Task: estimate the r2SCAN result for an H atom (of a hydroxyl; nearest O at 0.976 and 2.17 Å; its O has In at 2.24 Å (which has 6 O), In at 2.25 Å (6 O), In at 2.26 Å (5 O)) at interstitial H (charge -1; as a hydroxyl; nearest metals In at 2.7 Å, In at 2.8 Å, In at 2.8 Å, Ga at 2.8 Å and Ga at 2.9 Å) in a-InGaZnO4 (low density, 4.75 g/cc) (remark: such values missed their lab check, which had only other elements; a learned potential made the glass; it may ionize in a larger cell; metals trap two of the electrons, and in HSE06 such forms are almost never as stable as charge +1; includes a lasting rearrangement of the glass).
Answer: ²H quadrupole coupling C_Q (eQV_zz/h) 0.266 MHz and electric field gradient asymmetry parameter 0.04